DFT results

Calculations on Tc on Ge's site in rutile GeO2 (space group P42/mnm) (charge 0, spin 3/2, about D2h symmetry, nucleus: Ge with 6 O at 1.88 to 1.90 Å, 3.45 Å from the atom with the most spin, mean of 4 alike) with PBEsol on HSE06 geometries yield a CQ(⁷³Ge) of 14.4 MHz and a N↑ − N↓ in the atom's Voronoi cell of 0.005 electrons.